Simulation summary

Compound, Symmetry, Method, Result
Zr5HfCN5, P3m1, PET-OMat-S (machine-learned potential), atomic volume 12 Å3/atom
Hf2N3Ti2, R3m, DFT-LDA, mean density of states in a window of roughly ±0.2 eV centred on EF 0.651 states/eV per atom; maximum local spin moment 0.000 μ_B